We ran DFT (r2SCAN) on a zinc substitutional on platinum (Zn(Pt)) (next to 2 Pt, 4 Si, 4 Ti and 2 Zr) in ordered Zr0.5Ti0.5PtSi (Pmc21) (1 in 8) and found that its DOS within ~0.4 eV of EF is 0.415 states/eV per atom.
We ran DFT (LDA) on L12 NiFe3 (remark: doubtful: it includes the strain energy of another functional's geometry) and found that its ΔH_mix from the Fm-3m end members Ni and Fe is 4.208 meV per atom.
When a sheet of Hf5S6Se4 (C2/m) (1 layer) is calculated with rVV10, the IP is 6.04 eV.
When a platinum substitutional on nickel (Pt(Ni)) (site 1 of 2) in Ni2Zr2P3 (P-1) (1 in 8) is calculated with DFT (PBEsol), the substitution energy is 0.50 eV.
When Ge substituting for Ti in tetragonal SrTiO3 (I4/mcm) (1 in 8) is calculated with AM05 (remark: doubtful: it includes the strain energy of another functional's geometry), the substitution energy is 4.92 eV.
We ran DFT (PBEsol) on Ba8Bi5Te (I-4) and found that its DOS within ~0.4 eV of EF is 0.681 states/eV per atom.
We ran hybrid DFT (HSE06) on the (1 1 0) facet of HfScP2 (I41/amd) (5.5 Å film) and found that its calculated bandgap is 0.00 eV.
We ran DFT (r2SCAN) on ZnPd8Mg2 (P4/mmm) and found that its DOS within ~0.4 eV of EF is 0.683 states/eV per atom.
We ran MS-B86bl on a neutral Pt vacancy in PtCu6Zn (P4/mmm) (32-atom cell, from the pure elements) (remark: doubtful: it includes the strain energy of another functional's geometry) and found that its E_f is 2.09 eV.
When a neutral silver-site vacancy (V(Ag)) in AlAgMo3Nb3 (R3) (32-atom cell, from the pure elements) is calculated with SevenNet-0 (machine-learned potential), the E_f is 1.10 eV.
We ran DFT (r2SCAN) on a nickel substitutional on cobalt (Ni(Co)) in gamma′-Co3Ta (1 in 24) and found that its DOS within ~0.4 eV of EF is 0.921 states/eV per atom.
We ran rSCAN on Mo4Ta2BC3 (Amm2) (remark: doubtful: it includes the strain energy of another functional's geometry) and found that its formation energy is 0.02 eV per atom.
We ran DFT (PBEsol) on a manganese substitutional on zinc (Mn(Zn)) in ordered Cd0.75Zn0.25S0.75Se0.25 (Amm2) (1 in 4) and found that its net spin magnetization integrated over the cell is 5 μB and its largest local spin magnetic moment μ_spin is 4.202 μB.
We ran MS2 on ZrTi2N3 (C2/m) and found that its DOS within ~0.4 eV of EF is 0.400 states/eV per atom.
When a (10-10) surface slab of Cr2W (about 8 Å thick) is calculated with DFT (PBEsol), the DOS within ~0.2 eV of EF is 1.215 states/eV per atom.
We ran DFT (r2SCAN) on neutral hydrogen in an interstitial position (H(i)) in Rh6Mn2B (Fm-3m) (36-atom cell) (remark: doubtful: the result may have an error that comes from the set-up or the analysis) and found that its largest local spin magnetic moment μ_spin is 4.144 μB.
We ran SevenNet-l3i5 (machine-learned potential) on Mo3WS6 (Pm) and found that its incompressibility is 94 GPa.
We ran HISS on MnCaGe2O7 (C2) and found that its calculated maximum gap around the Fermi energy is 3.612 eV, its calculated energy separation between the highest filled and lowest empty states is 3.612 eV and its largest local spin magnetic moment μ_spin is 2.741 μB.
When a silver substitutional on copper (Ag(Cu)) in Al3CuY2 (P3m1) (1 in 4) is calculated with DFT (PBEsol), the substitution energy is -0.11 eV.
We ran hybrid DFT (HSE06) on O substituting for Cl (next to 1 Mn) in Rb2MnCl4 (I4/mmm) (1 in 16) and found that its calculated maximum gap around the Fermi energy is 3.084 eV, its calculated energy separation between the highest filled and lowest empty states is 3.084 eV, its net spin magnetization integrated over the cell is 1 μB and its largest local spin magnetic moment μ_spin is 4.587 μB.
We ran AM05 on the (0 1 0) facet of Nb11Hf (Cmmm) (7.0 Å film) (remark: doubtful: it includes the strain energy of another functional's geometry) and found that its E_surf is 2.46 J/m².
When ordered MgBr0.5I1.5 (Pm) is calculated with DFT (LDA) (remark: doubtful: it includes the strain energy of another functional's geometry), the formation energy is -1.50 eV per atom.
When the (101) surface of Ti5TaIn4 (P4/mmm) (11.7 Å film) is calculated with HISS, the vacuum work function is 3.74 eV.
When the (1 0 1) facet of Cu2La2Mg (P4/mbm) (7.0 Å film) is calculated with hybrid DFT (HSE06), the vacuum work function is 2.83 eV.